When polar o-HfO2 with 3.12% of the cations replaced by Ca and 1.56% of the O sites left vacant as compensation (single-domain (001) epitaxial film at -1% in-plane biaxial strain, single Hf31CaO63 SQS, 1 ∥ long axis, 3 ∥ polarization defined relative to the fluorite phase) is calculated with LDA (remark: not checked against measurements), the elastic stiffness constant C44 is 93 GPa, the elastic stiffness constant C55 is 97 GPa and the elastic stiffness constant C66 is 137 GPa.

We ran r²SCAN on polar o-ZrO2 with 3.12% of the cations replaced by Ba and 1.56% of the O sites left vacant as compensation (single-domain (001) epitaxial film at +1% in-plane biaxial strain, single Zr31BaO63 SQS, 1 ∥ long axis, 3 ∥ polarization defined relative to the fluorite phase) (remark: not checked against measurements) and found that its elastic stiffness constant C44 is 79 GPa, its elastic stiffness constant C55 is 66 GPa and its elastic stiffness constant C66 is 96 GPa.

We ran r²SCAN on cation-codoped polar orthorhombic ZrO2 containing Sc (6.25% of cation sites) and Ta (6.25% of cation sites) (no applied stress, random alloy modelled by one Zr28Sc2Ta2O64 SQS, single-domain, axis convention: 1 the longest axis, 3 parallel to P on the fluorite-referenced branch) (remark: not checked against measurements) and found that its elastic stiffness constant C44 is 85 GPa, its elastic stiffness constant C55 is 82 GPa and its elastic stiffness constant C66 is 120 GPa.

We ran r2SCAN+rVV10 on HfO2 (Pca2₁) doped with Ti at 6.25% of the cation sublattice (single-domain (111) epitaxial film at -3% in-plane biaxial strain, single Hf30Ti2O64 SQS, 1 ∥ long axis, 3 ∥ polarization defined relative to the fluorite phase) (remark: not checked against measurements) and found that its elastic stiffness constant C44 is 100 GPa, its elastic stiffness constant C55 is 111 GPa and its elastic stiffness constant C66 is 154 GPa.

We ran r2SCAN+rVV10 on 12.5% Si-substituted polar orthorhombic HfO2 (Pca21) with layer-by-layer dopant filling of adjacent cation planes normal to a (0 GPa, relaxed Hf28Si4O64 supercell, single domain, 1-axis on the long axis, 3-axis on the polarization vector as defined from cubic fluorite) (remark: not checked against measurements) and found that its elastic stiffness constant C44 is 95 GPa, its elastic stiffness constant C55 is 78 GPa and its elastic stiffness constant C66 is 122 GPa.

We ran HSE06 on Hf0.5Zr0.5O2:(Ga,F) in the polar Pca2₁ phase, 6.25% cation-site Ga and 3.12% anion-site F (no applied stress, random alloy modelled by one Hf15Zr15Ga2O62F2 SQS, single-domain, axis convention: 1 the longest axis, 3 parallel to P on the fluorite-referenced branch) (remark: not checked against measurements) and found that its elastic stiffness constant C44 is 84 GPa, its elastic stiffness constant C55 is 67 GPa and its elastic stiffness constant C66 is 109 GPa.

When polar o-Hf0.5Zr0.5O2 with 12.5% of the cations replaced by La and 3.12% of the O sites left vacant as compensation (single-domain (001) epitaxial film at 0% in-plane biaxial strain, single Hf14Zr14La4O62 SQS, 1 ∥ long axis, 3 ∥ polarization defined relative to the fluorite phase) is calculated with LDA (remark: not checked against measurements; the polar phase is strongly distorted), the elastic stiffness constant C44 is 68 GPa, the elastic stiffness constant C55 is 61 GPa and the elastic stiffness constant C66 is 79 GPa.

We ran HSE06 on polar o-HfO2 with 6.25% of the cations replaced by Mn and 3.12% of the O sites left vacant as compensation (no applied stress, random alloy modelled by one Hf30Mn2O62 SQS, single-domain, axis convention: 1 the longest axis, 3 parallel to P on the fluorite-referenced branch) (remark: not checked against measurements) and found that its elastic stiffness constant C44 is 85 GPa, its elastic stiffness constant C55 is 76 GPa and its elastic stiffness constant C66 is 113 GPa.

When vacancy-compensated 12.5 cation% La-doped ZrO2 in the polar Pca21 structure (3.12% of O sites vacant, dopants grouped on neighbouring cation sites) (0 GPa, relaxed Zr28La4O62 supercell, single domain, 1-axis on the long axis, 3-axis on the polarization vector as defined from cubic fluorite) is calculated with r2SCAN+rVV10 (remark: not checked against measurements; the polar phase is strongly distorted), the elastic stiffness constant C44 is 64 GPa, the elastic stiffness constant C55 is 32 GPa and the elastic stiffness constant C66 is 84 GPa.

We ran r2SCAN+rVV10 on Pca21-phase ZrO2 doped with 6.25% Gd and 3.12% Ce (cation-site basis) and containing 1.56% compensating O vacancies (O-site basis) (no applied stress, random alloy modelled by one Zr29Gd2CeO63 SQS, single-domain, axis convention: 1 the longest axis, 3 parallel to P on the fluorite-referenced branch) (remark: not checked against measurements) and found that its elastic stiffness constant C44 is 79 GPa, its elastic stiffness constant C55 is 75 GPa and its elastic stiffness constant C66 is 105 GPa.

We ran LDA on ZrO2 (Pca2₁) doped with Ti at 6.25% of the cation sublattice (single-domain (111) epitaxial film at 0% in-plane biaxial strain, single Zr30Ti2O64 SQS, 1 ∥ long axis, 3 ∥ polarization defined relative to the fluorite phase) (remark: not checked against measurements) and found that its elastic stiffness constant C44 is 85 GPa, its elastic stiffness constant C55 is 89 GPa and its elastic stiffness constant C66 is 128 GPa.

When cation-codoped polar orthorhombic HfO2 containing Sc (6.25% of cation sites) and W (3.12% of cation sites) (no applied stress, random alloy modelled by one Hf29Sc2WO64 SQS, single-domain, axis convention: 1 the longest axis, 3 parallel to P on the fluorite-referenced branch) is calculated with LDA (remark: not checked against measurements), the elastic stiffness constant C44 is 94 GPa, the elastic stiffness constant C55 is 98 GPa and the elastic stiffness constant C66 is 140 GPa.

When polar orthorhombic (Pca21) ZrO2 with Gd on 18.8% of the cation sites and compensating vacancies on 4.69% of the O sites (stress-free, one quasi-random Zr26Gd6O61 cell, single domain, axis 1 the long one and 3 along the polarization as counted from fluorite) is calculated with HSE06 (remark: not checked against measurements; the polar phase is strongly distorted; a more distorted form of the stress-free polar phase is lower; linear only in small strains), the elastic stiffness constant C44 is 66 GPa, the elastic stiffness constant C55 is 53 GPa and the elastic stiffness constant C66 is 72 GPa.

When polar o-HfO2 with 3.12% of the cations replaced by Mg and 1.56% of the O sites left vacant as compensation (single-domain (001) epitaxial film at 0% in-plane biaxial strain, single Hf31MgO63 SQS, 1 ∥ long axis, 3 ∥ polarization defined relative to the fluorite phase) is calculated with LDA (remark: not checked against measurements), the elastic stiffness constant C44 is 90 GPa, the elastic stiffness constant C55 is 92 GPa and the elastic stiffness constant C66 is 132 GPa.

When polar o-Hf0.5Zr0.5O2 with 3.12% of the cations replaced by Sr and 1.56% of the O sites left vacant as compensation (single-domain (111) epitaxial film at -1% in-plane biaxial strain, single Zr16Hf15SrO63 SQS, 1 ∥ long axis, 3 ∥ polarization defined relative to the fluorite phase) is calculated with PBEsol (remark: not checked against measurements), the elastic stiffness constant C44 is 84 GPa, the elastic stiffness constant C55 is 85 GPa and the elastic stiffness constant C66 is 118 GPa.

We ran r²SCAN on polar o-Hf0.5Zr0.5O2 with 6.25% of the cations replaced by Sr and 3.12% of the O sites left vacant as compensation (single-domain (111) epitaxial film at -2% in-plane biaxial strain, single Hf15Zr15Sr2O62 SQS, 1 ∥ long axis, 3 ∥ polarization defined relative to the fluorite phase) (remark: not checked against measurements) and found that its elastic stiffness constant C44 is 81 GPa, its elastic stiffness constant C55 is 73 GPa and its elastic stiffness constant C66 is 95 GPa.